According to HSE06 hybrid DFT, oxygen vacancy in low-density amorphous InGaZnO4 (5.53 g/cm³) (mean over 3 sites with 3 In + 1 Ga around the O site, Fermi level at the conduction band minimum, against ½O2) (remark: a learned potential made the glass; not checked against measurements) has a formation energy of the defect in the +2 charge state of 3.62 eV.
According to rev-vdW-DF2, Al/Ir-terminated IrAl(110) with adsorbed CH3NH (remark: this method missed its lab check) has a ΔE_form with CH4, NH3 and H2 gases as the energy reference of 0.38 eV.
According to rev-vdW-DF2, CHCHCHC(CH)CHC adsorbed on Ru(0001) already carrying 2.0 CN adsorbates per square nanometre (1.02 nm² cell) (remark: this method missed its lab check on clean surfaces) has a formation energy ΔEf with respect to gaseous CH4 and H2 of 5.99 eV and an adsorption energy penalty vs. the clean surface (positive = weaker binding) of 0.14 eV.
According to optB88-vdW//rev-vdW-DF2, MoCl2 adsorbed on N-precovered Mo(110) with 7.1 N atoms per nm² (1.12 nm² cell) (remark: the same calculation in rev-vdW-DF2 missed its lab check on clean surfaces; the layer rearranges into a higher form than its reference, and a lower one may exist) has a formation energy (reference species: Mo(s), HCl(g), H2(g)) of -2.40 eV and an adsorption energy penalty vs. the clean surface (positive = weaker binding) of 0.70 eV.
At the r2SCAN meta-GGA level, the nitrogen-on-oxygen substitutional defect in amorphous indium-gallium-zinc oxide (In:Ga:Zn molar ratio of 1:1:2) (at an O site originally bonded to Ga at 1.79 Å, Ga at 1.85 Å, Zn at 1.94 Å, Fermi level at the conduction band minimum, against ½N2 and ½O2) (remark: a learned potential made the glass; not checked against measurements, and a related check on crystals missed; one site in one model) shows a formation energy of the defect in the +1 charge state of 5.13 eV and a formation energy of the defect in the -1 charge state of 3.78 eV.
At the r2SCAN meta-GGA level, interstitial O in amorphous Ga-Zn oxide (Ga:Zn = 2:1) (at a site where it rests at charge 0 as a peroxide ion, with O bonded to Ga at 1.89 Å, Ga at 2.00 Å, Zn at 2.45 Å, and O bonded to Zn at 1.97 Å, Ga at 2.07 Å, Fermi level at the conduction band minimum, against ½O2) (remark: a learned potential made the glass; not checked against measurements, and a related check on crystals missed; one site in one model) shows a formation energy of the defect in the 0 charge state of 0.93 eV and a formation energy of the defect in the -2 charge state of -1.44 eV.
At the rev-vdW-DF2 level, cyclo[CCH(O)CHCHCHCH2]* on Rh(211) (remark: this method missed its lab check) shows a ΔE_form with H2O, CH4 and H2 gases as the energy reference of 5.35 eV.
At the rev-vdW-DF2 level, SiBr2CH3 adsorbed on Si-terminated tetragonal MoSi2(112) (remark: this method missed its lab check; some starts fell apart, so it may be short-lived) shows a ΔE_form (ref. CH4(g), SiH4(g), HBr(g), H2(g)) of -2.63 eV.
According to RPBE//rev-vdW-DF2, atomic H adsorbed on Co(0001) (remark: the same calculation in rev-vdW-DF2 missed its lab check) has a ΔE_form, H2(g) reference of -0.40 eV.
According to optB88-vdW//rev-vdW-DF2, CCHCH2CCCH2CH2CHO on Ir(211) (remark: the same calculation in rev-vdW-DF2 missed its lab check) has a ΔE_form with CH4, H2O and H2 gases as the energy reference of 6.35 eV.
According to HISS, an O2 molecule at an interstitial site in amorphous InGaZnO with an In:Ga:Zn ratio of 2:1:2 (at a site beside a void where it rests at charge 0 as a triplet O2 molecule, with O bonded to In at 2.57 Å, and O bonded to no metal, Fermi level at the conduction band minimum, against O2 gas) (remark: a learned potential made the glass; not checked against measurements, and a related check on crystals missed; without dispersion; one site in one model) has a formation energy of the defect in the 0 charge state of 0.91 eV, a formation energy of the defect in the -1 charge state of -0.38 eV and a formation energy of the defect in the -2 charge state of -1.17 eV.
According to optB88-vdW//rev-vdW-DF2, MoNBr* on the Mo/N-terminated β-Mo2N(001) surface (remark: the same calculation in rev-vdW-DF2 missed its lab check) has a formation energy relative to Mo(s), HBr(g), NH3(g) and H2(g) of -1.56 eV.